- Ta<sub>2</sub>BSe<sub>2</sub> in R-3m: r²SCAN+rVV10, from the Fermi surface average plasma frequency ω<sub>p</sub> 3.99 eV
- ordered Ba<sub>2</sub>Hg<sub>0.5</sub>Zn<sub>0.5</sub>As<sub>2</sub> in I222: r²SCAN+rVV10 mean atomic volume 31 Å³ per atom